{"formula": "diffusion of the substitutional Mo–V_Al complex along the [1-10]-axis Σ3 (111) symmetric tilt grain boundary of IrAl (CsCl type)", "xc": "RPBE", "remark": "not checked against measurements", "E_m along [1-10] [eV]": 1.85, "E_m along [11-2] [eV]": 1.85}
{"formula": "Ni3Si", "sg": "Pm-3m, #221", "case": "decohesion between adjacent (111) planes, L12, cleavage-plane spacing 2.00 Å, symmetric Ni/Si mixed termination", "xc": "r²SCAN", "remark": "r2SCAN probably overstates the clean faces' magnetism", "maximum atomic moment m_max at a rigid cleavage opening of 0.45 Å [μ_B]": 0.11, "maximum atomic moment m_max at a rigid cleavage opening of 0.6 Å [μ_B]": 0.10, "maximum atomic moment m_max at a rigid cleavage opening of 2.6 Å [μ_B]": 0.27, "maximum atomic moment m_max at a rigid cleavage opening of 3.6 Å [μ_B]": 0.29, "largest magnetic moment on any atom after complete rigid separation [μ_B]": 0.29}
{"formula": "adsorbate-free β-Si3N4(0001)", "case": "Si atom (in Cl4Si2; bonded to 3 Cl and Si, and to N of the surface) of reacted Si2Cl6 (split into Cl4Si2 (on N and Si) and 2 × Cl (on Si)), adsorbed at a surface density of 0.67 × 10¹⁴ per cm²", "xc": "r²SCAN+rVV10", "remark": "the surface is metastable, as it has a lower form; other products may be lower", "shortest Si-Cl bond distance [Å]": 2.05, "length of the longest silicon–chlorine bond [Å]": 2.41, "d(Si–Si) [Å]": 2.34, "adsorbate–substrate bond distance d(Si–N) [Å]": 1.74, "height h above the top non-H atom of the adsorbate-free slab [Å]": 1.2}
{"formula": "adsorbate-free (-111) face of monoclinic-phase HfO2", "case": "band of the rock of CH3 bonded to N (mixed with the antisymmetric N-C stretch of CH3 bonded to N; the lower in wavenumber of 2 such; 3 modes per cell) at the reacting site after the step SiMe3(NMe2) → SiMe3* + NMe2*, slab model with a cell area of 1.3 nm²", "xc": "GGA-PBEsol", "remark": "such values missed their lab check in r2SCAN+rVV10; the product may have lower forms", "harmonic freq. (intensity-weighted avg.) [cm-1]": 1097}
{"formula": "heavily doped SiGe (F-43m) with 1.56% substitution of Ge by Pb ([Pb] = 3.7×10²⁰ cm⁻³)", "case": "ordered alloy, periodic array of neutral dopants, at the undoped r2SCAN lattice, no spin-orbit coupling", "xc": "r²SCAN", "remark": "not checked against measurements", "host-core-aligned shift of the valence band maximum (VBM) with doping [eV]": 0.028, "remaining spectral weight at the top of the valence band [%]": 98, "proportion of the VBM wavefunction residing on Pb [%]": 2.1, "change in CBM energy due to doping, with the host atom cores as reference [eV]": 0.000, "unfolded weight at the conduction band edge E_c [%]": 99, "Pb contribution to the conduction band minimum [%]": 1.0}
{"formula": "clean Ir(111)", "case": "surface Ir atom (bonded to 9 Ir, and to Si of the adsorbate; 0.1 Å above the adsorbate-free surface's top heavy atom; one of 2 alike) beside intact adsorbed SiCl2, adsorbed at a surface density of 0.98 × 10¹⁴ per cm²", "xc": "r²SCAN ΔSCF on r²SCAN+rVV10 geometries", "remark": "its lab check passed, but had no case like this; at best metastable, as a reacted form is lower", "Ir 4f7/2 core-level binding energy (CLBE, Fermi-level reference, aligned to one measured peak) [eV]": 60.44, "binding energy offset of the iridium 4f7/2 photoemission peak from the substrate's own peak [eV]": -0.37, "Ir 4f7/2 CLS in the initial-state approximation, relative to the substrate peak [eV]": -0.51, "final-state component of the Ir 4f7/2 CLS (referenced to the substrate line) [eV]": 0.14}
{"formula": "a-MgSiO3", "case": "reaction Si-O + HBr → Si-Br + H-O of one molecule with one Si-O bond, before adsorption, representative 1.73 Å Si–O bond, attacked Si with 4 O neighbours, leaving O with 2 Si + 1 Mg neighbours at 120°, 132° to the bond", "xc": "r²SCAN+rVV10", "remark": "a learned potential made the glass", "net charge on the attacked Si by Bader partitioning [e]": 3.22, "Bader charge of the leaving oxygen [e]": -1.65}
{"formula": "dissociation of adsorbed CH3CH2OH into adsorbed CH3CH2O and H on O-precovered Mo(110) (10.7 O atoms per nm²)", "case": "periodic surface cell of 1.12 square nanometres", "xc": "harmonic transition-state theory on RPBE//rev-vdW-DF2", "remark": "the layer rearranges into a lower form than its reference; the layer has a lower arrangement that the search missed", "log10 of the reverse rate constant in s⁻¹ at 300 °C, per site at unit coverages": -1.1}
{"formula": "NiSi2", "sg": "Fm-3m, #225", "case": "CaF2 prototype, tensile axis ∥ [111], all other σ_ij = 0", "xc": "r²SCAN", "remark": "not checked against measurements; approximate; only a few wavevectors were tested", "ideal strength (true stress, limited by phonon instability) [GPa]": 26.5, "critical engineering tensile strain ε_c for the first lattice instability [%]": 27.2}
{"formula": "α-cristobalite SiO2(101) surface with 4.9 single silanol groups/nm²", "case": "reaction O-H* + Si(OMe)4 → O-Si(OMe)3* + MeOH (first ligand exchange), computational cell spanning 1.63 nm^2", "xc": "r²SCAN+rVV10", "zero-point energy correction to the activation barrier from the adsorbed state [eV]": -0.13, "zero-point correction to E_TS − E(separated reactants) [eV]": -0.12, "zero-point vibrational energy (ZPVE) correction to the adsorption energy prior to reaction [eV]": 0.02, "ZPE contribution to ΔE_rxn (separated products relative to separated reactants) [eV]": -0.03}
{"formula": "bare AlN(10-10)", "case": "ordered monolayer of the amine C8H19N (R-NH2 → RNH2*, R = octyl), 3.24 molecules per nm², 1 per cell", "xc": "optB88-vdW on rev-vdW-DF2 geometries", "remark": "not checked against measurements; protons moved, so the layer isn't quite the equation's product", "reaction energy per molecule relative to the uncoated surface and gas-phase molecules (negative = favorable) [eV]": -3.41}
{"formula": "gas-phase reaction VOCl3 + (CH3)3CNH2 → VO((CH3)3CNH)Cl2 + HCl", "xc": "ωB97X-D3(BJ)", "d(V–N) of the new bond in the first product [Å]": 1.78, "MBO(V–N) for the new bond in the first product": 1.27, "Hirshfeld stockholder charge on the first product's vanadium atom [e]": 0.46, "newly formed H–Cl bond distance in product 2 [Å]": 1.28, "Mayer bond order between the newly bonded H and Cl atoms in the second product": 0.99}
{"formula": "bare Si(100), with buckled dimers (p(2×2))", "case": "band of the N-C stretch of CH2 bonded to C and N (mixed with the C-C stretch of CH3 bonded to C; the lower in wavenumber of 2 such; 2 modes per cell) at the reacting site after the step Hf(NEtMe)4 → Hf(NEtMe)3* + NEtMe*, 1.2 nm² cell", "xc": "GGA-PBEsol", "remark": "not checked against measurements; the product may have lower forms", "I_IR per cell (E ⊥ surface) [km/mol]": 4.3}
{"formula": "reaction Hf(N(CH3)2)3(NH2)(Cp)* → Hf(HN(CH3)2)(N(CH3)2)2Cp(NH)* on Hf/N-terminated HfN(100)", "xc": "optB88-vdW//rev-vdW-DF2", "remark": "the same calculation in rev-vdW-DF2 missed its lab check; a much lower path may exist", "barrier height from the adsorbed reactant to the transition state [eV]": 1.98}
{"formula": "Sn(NMe2)4 adsorbed on hydroxylated rutile SnO2(110), with 4.7 terminal OH and 4.7 bridging OH per nm²", "case": "coverage 0.78 per nm², reacted: SnC8H25N4 (with H from the surface, on O)", "xc": "ωB97M-V//r²SCAN+rVV10", "remark": "not checked against measurements; depends on the slab's thickness; other products may be lower", "reactive adsorption energy from the gas (negative if exothermic) [eV]": -1.85}
{"formula": "the aqueous oxidation of the Al-P bond of AlCl2(H2O)-PH2 (a cluster model of AlP) by H2O2", "case": "3 further explicit waters, etchant at 1 mol/L, multistep oxidation", "xc": "ωB97M-V/SMD//B3LYP-D4", "remark": "this method missed its lab check; includes the metal's uptake of water; the metal may hold too few waters", "relative electronic energy of the third intermediate, uncleaved bond and a newly bound group other than H2O on the metal, referenced to the infinitely separated reactants [kJ/mol]": -120.2, "electronic energy of the exit-channel complex relative to the separated-reactant asymptote [kJ/mol]": -513.4}
{"formula": "B_C–H complex near the interface between SiO2 and the polar faces of 4H-SiC", "case": "1.3 Å inside 4H-SiC from interface 1, SiO2/4H-SiC on the (0001) Si face", "xc": "TASK", "remark": "one site in one model; one charge is only metastable; its depth differs with its charge; the same calculation in HSE06 missed its lab check", "+1/0 trap level above the valence band edge of 4H-SiC [eV]": -0.18}
{"formula": "monoclinic ZrO2", "sg": "P21/c", "case": "Cl on O's site next to La on Zr's site, charge -1, spin 1/2, on the O site with 3 Zr at a mean 2.09 Å, about C1 symmetry, nucleus: Cl with 2 Zr at 2.46 to 2.49 Å, 2 O at 2.60 to 2.67 Å and 1 La at 2.78 Å, part of the defect, 2.49 Å from the atom with the most spin", "xc": "r²SCAN on HSE06 geometries", "remark": "the isotropic part lacks core polarization; in a test radical the isotropic part was over 25% off the all-electron value", "Fermi contact term for ³⁵Cl [MHz]": -1.41, "b(³⁵Cl) (with A∥ = a + 2b) [MHz]": -0.22}
{"formula": "bare Cu(100)", "case": "surface Cu atom (bonded to H and 8 Cu; level with the adsorbate-free surface's top heavy atom; one of 4 alike) beside the adsorbed product of the step H2O → OH* + H* (H2O dissociates at a bond to H), coverage 0.99 per nm²", "xc": "r²SCAN+rVV10", "remark": "the product may have lower forms", "d(Cu–H) [Å]": 1.87, "Cu-Cu bond length (min) [Å]": 2.46, "longest Cu-Cu bond distance [Å]": 2.53}
{"formula": "amorphous In-Ga mixed oxide with a molar In-to-Ga ratio of 3:1", "case": "In atom (bonded to 6 O; to 7 O without the defect; 2.53 Å from the defect) at an O vacancy (charge 0; the missing O was bonded to 2 In and 2 Ga; nearest metals Ga at 1.5 Å, Ga at 1.7 Å, In at 2.5 Å, In at 2.7 Å and In at 3.6 Å)", "xc": "r²SCAN", "remark": "such values missed their lab check, which had only other elements; a learned potential made the glass", "¹¹⁵In quadrupolar coupling constant C_Q [MHz]": 225, "quadrupolar asymmetry parameter η_Q": 0.36}
{"formula": "NiCl on the Ni/Si-terminated (111) surface of NiSi at an initial N(CH3)2 coverage of 3.5 nm⁻²", "case": "periodic surface cell of 1.16 square nanometres", "xc": "optB88-vdW//rev-vdW-DF2", "remark": "the same calculation in rev-vdW-DF2 missed its lab check on clean surfaces", "formation energy referenced to solid Ni and gas-phase HCl and H2 [eV]": -1.63, "change in adsorption energy relative to the clean surface (positive = weaker binding) [eV]": 0.28}
{"formula": "amorphous In-Zn mixed oxide with a molar In-to-Zn ratio of 5:1", "case": "H on metal at an O vacancy holding one H (charge -1; with two electrons trapped on metals)", "xc": "LAK on r²SCAN geometries", "remark": "such values missed their lab check, which had only other elements; a learned potential made the glass; most sites may ionize in a larger cell; some sites aren't minima in HSE06; most sites are probably less stable than at charge +1", "²H nuclear quadrupole coupling constant C_Q (mean absolute value, 13 sites) [MHz]": 0.054, "smallest absolute ²H quadrupole coupling constant C_Q among 13 sites [MHz]": 0.020, "maximum magnitude of the ²H quadrupolar coupling constant C_Q over 13 sites [MHz]": 0.080, "variability (1 SD) in the magnitude of the ²H QCC (C_Q) across 13 sites [MHz]": 0.019}
{"formula": "substitutional N on the O site near the interface of Al2O3 on Al0.25Ga0.75N(0001)", "case": "N-face (000-1) Al0.25Ga0.75N/a-Al2O3 interface 2, site 1.7 Å into the Al2O3, bonded to 3 Al", "xc": "r²SCAN", "remark": "one site in one model; a metastable level in HSE06; includes a wider rearrangement of the stack; not converged with the cell's size; the same calculation in HSE06 missed its lab check", "E(+2/+1) − E_V, with E_V of Al0.25Ga0.75N [eV]": 0.52}
{"formula": "zinc-blende ZnSe", "sg": "F-43m, #216", "case": "missing Zn atom, overall spin moment 0 μB when the defect charge is 0, 1 μB when it is -1, metastable arrangement when it is -1", "xc": "HISS", "remark": "one vibration describes it poorly; such values missed their lab check", "effective phonon energy at charge 0, 0/-1 configuration coordinate [meV]": 28, "S_HR in charge state -1, from the geometry of charge state 0": 100, "effective phonon energy at charge -1, 0/-1 configuration coordinate [meV]": 21}